Computed values

1. In3Ir2RhZr3 [P-62m], with the lattice vectors of Zr3Ir2RhAl3: OFR2 mean density of states in a window of roughly ±0.2 eV centred on E_F 0.508 states/eV per atom